At the rev-vdW-DF2 level, Zr3S2Te2Se2 in #1 (ordered P1 structure with 53% unlike-atom pairs) shows a relative energy taking the P1 atomic ordering with 67% unlike-species pairs as zero of 0.624 meV per atom.

According to GGA-PBEsol, AgCuGa2Te3Se in #1 (ordered P1 structure with 50% unlike-atom pairs) has a relative energy taking the P1 atomic ordering with 67% unlike-species pairs as zero of 37.72 meV per atom.

According to r2SCANh, In5As2P2Sb in #1 (ordered P1 structure with 44% unlike-atom pairs) (remark: doubtful: it includes the strain energy of another functional's geometry) has a relative energy taking the P1 atomic ordering with 67% unlike-species pairs as zero of 2.541 meV per atom.

According to PBE0+SOC, MgIn2SeSTe2 in #7 (remark: doubtful: it includes the strain energy of another functional's geometry) has a relative energy taking the P1 atomic ordering with 67% unlike-species pairs as zero of 12.84 meV per atom.